First-principles data

* hydroxylated monoclinic ZrO2(-111), with 4.5 bridging OH per nm², carrying the product of O-H* + MoCp2H2 → O-MoH2(C5H5)* + CpH, H2 adsorbed, lateral cell area: 1.33 nm²: r²SCAN+rVV10 shortest distance from the molecule's H to the surface's Zr 2.74 Å, net Bader charge of the adsorbed molecule 0.00 e